{"compound": "bare Ru(0001) versus methylated amorphous SiO2 (a model of SiOCH), with 2.8 Si-CH3 and 1.4 OH per nm²", "system": "initial uptake of tricarbonyl(1,3-cyclohexadiene)ruthenium after the inhibitor 3-hexyne (100 Pa; a full layer wherever it stays), precursor at 10 Pa", "method": "transition-state theory on rev-vdW-DF2//r2SCAN+rVV10 (no better than guessing on published processes)", "remark": "this method missed its lab check on sticking probabilities; first steps on ideal surfaces, not a film's selectivity; one patch of a glass that a learned potential made; the limits are for a further step that takes 1 s or no time; the slab may have a lower form; this approach missed its lab check on selectivity; uptake on Ru(0001) is rough", "lower limit of log10 r_uptake(Ru(0001)) − log10 r_uptake(SiOCH) at 150 °C": -8.4, "lower limit of log10 r_uptake(Ru(0001)) − log10 r_uptake(SiOCH) at 250 °C": -7.1, "lower limit of log10 r_uptake(Ru(0001)) − log10 r_uptake(SiOCH) at 350 °C": -6.7, "upper bound of log_10(r_Ru(0001)/r_SiOCH), r = uptake rate, at 150 °C": -6.0, "upper bound of log_10(r_Ru(0001)/r_SiOCH), r = uptake rate, at 250 °C": -5.3, "upper bound of log_10(r_Ru(0001)/r_SiOCH), r = uptake rate, at 350 °C": -5.3}